compound & symmetry & method & remark & energy of mixing from In4AlPAs4 and In4GaPAs4 in the R3m structure [meV/atom] \\
\hline
GaAlIn8P2As8 & Pm & rSCAN & doubtful: it includes the strain energy of another functional's geometry & 0.756 \\